{"compound": "diamond-cubic Ge", "space_group": "Fd-3m", "system": "substitutional P impurity neighboring a substitutional Bi impurity, at the measured lattice, charge +1, spin 1/2, about Cs symmetry, nucleus: Ge with 3 Ge at 2.42 to 2.44 Å and 1 Bi at 2.70 Å, 4.52 Å from the atom with the most spin, mean of 2 alike", "method": "r²SCAN on HSE06 geometries", "remark": "this charge is never the stable one; the isotropic part lacks core polarization", "isotropic ⁷³Ge hyperfine coupling a [MHz]": -18.4, "axial ⁷³Ge hyperfine coupling b (A∥ = a + 2b) [MHz]": -4.64}